Simulation summary

Crystal; Space group; Case; Theory; Remark; Result
(2×1) reconstruction of clean Si(001); -; band of the scissor of BH2 bonded to Si and Sn (one mode per cell) at the reacting site after the step BH3(g) → BH2* + H* (at the two atoms of one dimer (bare Si and bare Sn)), 2.4 nm² supercell; r²SCAN+rVV10; the product may have lower forms; "harmonic wavenumber 1063 1/cm; harmonic frequency with H replaced by D 789 1/cm"
alpha-cristobalite SiO2 (101) surface carrying 4.9 × 10¹⁴ single silanols/cm²; -; "band of the wag of CH2 bonded to C and Zn (mixed with the rock of CH3 bonded to C; one mode per cell) at the reacting site after the step O-SiMe3* + ZnEt2 → O-ZnEt* + SiMe3Et (earlier: SiMe3(NMe2) binds at O-H and loses NMe2 as HNMe2), 1.6 nm² supercell"; GGA-PBEsol; "such values missed their lab check in r2SCAN+rVV10; the product may have lower forms"; harmonic wavenumber 1167 1/cm
alpha-Al2O3; No. 167; pair made of a Mg substitutional on Al and a Si substitutional on Al (Mg_{Al}–Si_{Al}), charge -1, spin 1/2, about C1 symmetry, nucleus: O with 3 Al at 1.79 to 1.92 Å, 2.35 Å from the atom with the most spin; r²SCAN on HSE06 geometries; this charge is never the stable one; "¹⁷O quadrupole coupling constant 2.42 MHz; integrated spin magnetization in the atom's Voronoi volume 0.095 electrons"
normal Si-O bond near the interface of a-Y2O3 on a-SiO2; -; 0.7 Å into the amorphous SiO2 from interface 1, total charge 0, reaction: among the atoms of Si-O + a free H atom, a step that breaks Y-O, Y-O and Si-O and forms Y-O, Y-O, Y-O and O-H; LC-ωPBE; "one path at one site in one model; an end point may not be fully relaxed; may include a change elsewhere in the stack; not checked against measurements"; "initial-state energy relative to the neutral site and a free H atom 0.29 eV; energy of the final state relative to the neutral site alone and an isolated H atom -0.26 eV"
(dimethylamino)silane on clean Cu(110); -; coverage 0.93 per nm², reacted: split into SiC2H8N (on Cu) and H (on Cu), 1 Si-H bond opened; vdW-DF2; "the same calculation in r2SCAN+rVV10 missed its lab check; other products may be lower"; reactive adsorption energy E_ads vs. gas-phase adsorbate (more negative = stronger binding) -0.51 eV
pristine Mo(110) slab; -; band of the symmetric C-H stretch of CH3 bonded to three Mo (one mode per cell) at the reacting site after the step AlMe3 → AlMe2* + Me*, 1.1 nm² supercell; rev-vdW-DF2; "such values missed their lab check in r2SCAN+rVV10; the product may have lower forms"; harmonic wavenumber 2662 1/cm
Ge(111), with one H on each top Ge atom; -; band of the symmetric C-H stretch of CH3 bonded to Si (3 modes per cell) at the reacting site after the step Ge-H* + SiMe3(NMe2) → Ge-SiMe3* + HNMe2, 1.2 nm² cell; r²SCAN+rVV10; the product may have lower forms; "ω_harm (intensity-weighted mean) 3005 1/cm; anharmonic frequency (Morse estimate) 2877 1/cm; harmonic frequency with H replaced by D 2159 1/cm"
the reaction ScCp3(g) + 1/2 Si2Cl6(g) + 3 H2(g) → ScSi(s) + 3 CpH(g) + 3 HCl(g); -; -; RPBE//rev-vdW-DF2; this method missed its lab check, putting depositions too far uphill; "electronic energy of reaction 2.81 eV; ΔG_rxn (200 °C, each gas at 1 bar) 1.53 eV; ΔG_rxn (300 °C, each gas at 1 bar) 1.23 eV; ΔG_rxn (400 °C, each gas at 1 bar) 0.96 eV"
diffusion of the pair of substitutional Sn and a vacancy on Al sites along the Σ3 (111)[1-10] symmetric tilt grain boundary in CsCl-type IrAl; -; -; GGA-PBEsol; not checked against measurements; defect formation energy at the boundary minus that of the same defect in bulk IrAl -0.37 eV
monoclinic ZrO2; No. 14; pair made of a Ge substitutional on Zr and a N substitutional on O (Ge_{Zr}–N_{O}), q = +3, 3-fold coordinated O site, host O–Zr bond lengths 2.05–2.16 Å; r²SCAN; -; "O Bader charge (mean of 2 atoms, 1.9 Å from defect centre) -0.87 e; O Bader charge (mean of 2 atoms, 2.4 Å from defect centre) -1.34 e; Zr Bader charge (one atom, 2.8 Å from the defect center) 2.63 e; O Bader charge (mean of 2 atoms, 2.8 Å from defect centre) -1.35 e; O Bader charge (mean of 2 atoms, 3.1 Å from defect centre) -1.31 e; O Bader charge (mean of 2 atoms, 3.4 Å from defect centre) -1.33 e"
amorphous oxide with a metal composition of In:Ga:Zn = 1:4:1; -; "Ga atom (with a share of the trapped electrons; neighbours O at 1.93, 1.94 and 1.94 Å; nearest metal Ga at 2.42 Å; 5.1 Å from the defect) at an O vacancy holding one H (charge -1; as H on metal; the missing O was bonded to 2 Ga; nearest metals Ga at 1.9 Å, Ga at 2.3 Å, Zn at 2.6 Å, Ga at 2.9 Å and Zn at 3.0 Å)"; r²SCAN; "such values missed their lab check; a learned potential made the glass; metals trap two of the electrons, and in HSE06 such forms are almost never as stable as charge +1; the sign means little, as η is near 1"; "NQCC C_Q for Ga-71 -30.6 MHz; EFG asymmetry parameter η 0.97"
amorphous oxide with a metal composition of In:Ga:Zn = 3:2:1; -; "In atom (bonded to 5 O and 1 H; to 6 O without the defect; 2.23 Å from the defect) at an O vacancy holding two H (charge +2; as one H on metal and a hydroxyl; the missing O was bonded to 3 In and 1 Ga; nearest metals In at 2.1 Å, In at 2.2 Å, Ga at 2.4 Å, In at 2.4 Å and Ga at 3.7 Å)"; LAK on r²SCAN geometries; "such values missed their lab check, which had only other elements; a learned potential made the glass"; ¹¹⁵In quadrupolar coupling constant C_Q 193 MHz
CdTe:Br (F-43m, N_Br = 9.0×10²⁰ cm⁻³, 6.25% of Te sites); -; periodic doping, neutral charge state, lattice vectors held at pristine r2SCAN+rVV10 values, SOC off; HSE06 on r²SCAN geometries; this method missed its lab check; "Burstein–Moss shift of the undoped host at the same electron concentration in the rigid-band approximation 1.327 eV; optical effective mass m*_opt from rigidly filling the undoped host's conduction band with as many electrons 0.359 mₑ; ħω_p (unscreened, undoped host in the RBA, equal electron density) 1.86 eV"
amorphous ternary oxide containing indium and zinc in a mole ratio of 5 to 1; -; "In atom (bonded to 4 O; 3.95 Å from the defect) at interstitial H (charge -1; as H on metal; nearest metals In at 1.8 Å, In at 2.3 Å, In at 2.4 Å, In at 3.6 Å and In at 3.7 Å)"; HSE06 on r²SCAN geometries; "such values missed their lab check, which had only other elements; a learned potential made the glass; usually not the lowest form at this charge; includes a lasting rearrangement of the glass"; ¹¹⁵In quadrupolar coupling constant C_Q 251 MHz
Si3H8 on the Si-terminated (111) surface of CoSi2 precovered with 9.0 Cl/nm²; -; 1.12 nm² surface supercell; optB88-vdW//rev-vdW-DF2; "the same calculation in rev-vdW-DF2 missed its lab check on clean surfaces; the surface itself rearranges; may include a further rebuilding of the surface"; "E_ads (negative if bound) -0.52 eV; adsorption energy difference from the bare surface (positive if weaker) 0.11 eV"
TaSi2; No. 180; Cr impurity, element-rich limits at μi = μi(pure element) or where a vacancy formation energy reaches zero, other compounds neglected; optB86b-vdW on r²SCAN geometries; "the same calculation in r2SCAN missed its lab check; this route is in doubt"; "activation energy for Ta-vacancy-mediated diffusion at equilibrium under Ta-rich conditions, referenced to the most stable site 8.63 eV; Q (V_Ta mechanism, equilibrium, Si-rich, from the most stable site) 7.25 eV"